First-principles data

r2SCAN+U+rVV10 run on Tl3Mn2Cl2F5 (#139) finished: max. atomic-sphere spin moment ms = 4.20 μ_B
r2SCAN meta-GGA run on Cu14AuSn (#38) finished: average Bader charge of Cu = 0.02 e, average Bader charge of Au = -0.69 e, average Bader charge of Sn = 0.48 e
r2SCAN+U run on MnCrNbO6 (#102) finished: me* = 1.60 m_0
r2SCAN+rVV10 run on WMo2Te2Se4 (#156) finished: me* = 0.75 m_0
r2SCAN meta-GGA run on Pt3AgP (C2/m) finished: nearest-neighbour bond length d(Pt–P) = 2.26 Å, NN Ag–Ag separation = 2.83 Å
r2SCAN+rVV10 run on C14H14CoO7 (C2/c) finished: number of 3d electrons per cobalt atom in filled states = 7.2, Co 3d-band center vs. VBM (occupied states) = -2.08 eV, number of 1s electrons per hydrogen atom in filled states = 0.6, H 1s-band center vs. VBM (occupied states) = -7.42 eV, number of 2p electrons per carbon atom in filled states = 2.6, C 2p-band center vs. VBM (occupied states) = -5.62 eV
r2SCAN meta-GGA run on Ti5Ag (#65) finished: NN Ti–Ti separation = 2.77 Å, nearest-neighbour bond length d(Ti–Ag) = 2.90 Å
r2SCAN+rVV10 run on RbIn5Br6 (#12) finished: number of 4p electrons per rubidium atom in filled states = 6.0, Rb 4p-band center vs. VBM (occupied states) = -10.99 eV, number of 5s electrons per indium atom in filled states = 1.9, In 5s-band center vs. VBM (occupied states) = -3.03 eV, number of 5p electrons per indium atom in filled states = 0.8, number of 4p electrons per bromine atom in filled states = 5.4
r2SCAN meta-GGA run on FeCo7 (#166) finished: NN Co–Co separation = 2.42 Å, nearest-neighbour bond length d(Fe–Co) = 2.42 Å
r2SCAN meta-GGA run on La2Ru5Ga9 (I4/mmm) finished: 450 nm reflectance = 45 %, 550 nm reflectance = 47 %, 633 nm reflectance = 50 %, 650 nm reflectance = 50 %
r2SCAN meta-GGA run on Tb3MnB7 (#63) finished: number of 5d electrons per terbium atom in filled states = 2.1, normalized first moment of the occupied Tb 5d projected density of states about EF = -3.16 eV, number of 3d electrons per manganese atom in filled states = 5.7, normalized first moment of the occupied Mn 3d projected density of states about EF = -2.52 eV, number of 2p electrons per boron atom in filled states = 2.4, normalized first moment of the occupied B 2p projected density of states about EF = -3.79 eV
r2SCAN meta-GGA run on K2NaIrO6 (#225) finished: nearest-neighbour bond length d(Ir–O) = 1.84 Å, nearest-neighbour bond length d(Na–O) = 2.30 Å, nearest-neighbour bond length d(K–O) = 2.94 Å